{"formula": "Sc4As3Te", "sg": "Cmmm", "xc": "hybrid DFT (HSE06)", "calculated bandgap energy [eV]": 0.00}
{"formula": "SrCu2O2", "sg": "I41/amd", "case": "-2% uniaxial strain along [001]", "xc": "hybrid DFT (HSE06)", "calculated bandgap energy [eV]": 3.28, "lab value": "unstrained SrCu2O2 (tetragonal, I41/amd): optical gap = 3.3 eV (direct, approximate)"}
{"formula": "AuSnIn2", "sg": "Pm", "case": "on the lattice of AuAgIn2", "xc": "hybrid DFT (HSE06)", "calculated bandgap energy [eV]": 0.00}
{"formula": "CoPt2", "sg": "C2/m", "xc": "HISS", "calculated bandgap energy [eV]": 0.00}